Crystal & Space group & Method & Remark & Total magnetic moment per atom [μB/atom] \\
\hline
CaMgAl & Imma & DFT (r2SCAN) & - & 0.00 \\
CuHfRuNb$_7$O$_{21}$ & P1, no. 1 & DFT (r2SCAN) & - & 0.00 \\
Ir$_4$Cu$_2$Ga$_9$ intermetallic & R3, no. 146 & DFT (r2SCAN) & - & 0.00 \\
SrAg2SiS4 & I-42m & r2SCAN+rVV10 & - & 0.00 \\
orthorhombic GeS & - & r2SCAN+D4 & - & 0.00 \\
lanthanum silver tantalum oxide (LaAgTa$_2$O$_7$) & P4$_1$22, no. 91 & DFT (r2SCAN) & - & 0.00 \\
Mo7Se8 & P-1 & DFT (r2SCAN) & the magnetic order is undecided & 0.14 \\
dysprosium protactinium oxide (DyPaO$_4$) & P4$_2$/mmc, no. 131 & DFT (r2SCAN) & 4f moments left out & 0.00 \\
cesium sodium rhodium chloride (Cs$_2$NaRhCl$_4$) & P4/mmm, no. 123 & HSEsol & - & 0.00 \\
NaNbS2 & P63/mmc & DFT (r2SCAN) & - & 0.00 \\
Cs$_2$CuGaBi$_2$ intermetallic & P4$_2$/m, no. 84 & DFT (r2SCAN) & - & 0.00 \\
platinum aluminum silicide (PtAlSi) & F$\bar{4}$3m, no. 216 & DFT (PBEsol) & - & 0.00 \\
strontium silver oxide (Sr$_4$Ag$_2$O$_5$) & C2/m, no. 12 & hybrid DFT (HSE06) & - & 0.00 \\
Li4RhH4 & I4/m & DFT (r2SCAN) & - & 0.00 \\
Ti₄FeBiPb₄O₁₅ & Cmm2, orthorhombic & r2SCAN+U & - & 0.00 \\
tin oxide (Sn$_3$O$_4$) & Pbcn, no. 60 & r2SCAN+rVV10 & - & 0.00 \\